DFT results

compound, case, theory, remark, electronic reaction energy [eV], reaction free energy with each gas at 1 bar (200 °C) [eV], reaction free energy with each gas at 1 bar (300 °C) [eV], reaction free energy with each gas at 1 bar (400 °C) [eV]
reaction MoCl4(gas) + 2/3 B2H6(gas) ⟶ Mo(solid) + 4/3 BCl3(gas) + 2 H2(gas), -, r²SCAN+rVV10//rev-vdW-DF2, "this method missed its lab check, putting depositions too far uphill", -0.95, -1.94, -2.10, -2.26
reaction Ru(CH2CHCHCH2)(PhEt)(g) + 5 H2(g) → Ru(s) + PhEt(g) + 4 CH4(g), PhEt: ethylbenzene, r²SCAN+rVV10//rev-vdW-DF2, "this method missed its lab check, putting depositions too far uphill", -6.03, -5.10, -5.06, -5.00
reaction Rh(acac)(cod)(g) + 63/2 O3(g) → Rh(s) + 11 CO2(g) + 2 CO(g) + 63/2 O2(g) + 19/2 H2O(g), "acac: acetylacetonate, cod: 1,5-cyclooctadiene", rev-vdW-DF2, "this method missed its lab check, putting depositions too far uphill", -103.97, -118.91, -122.09, -125.19
the reaction Ir(CH2CHCH2)(CO)3(g) + 1/2 H2(g) → Ir(s) + CH3CHCH2(g) + 3 CO(g), -, rev-vdW-DF2, "this method missed its lab check, putting depositions too far uphill", 1.38, -0.47, -0.84, -1.20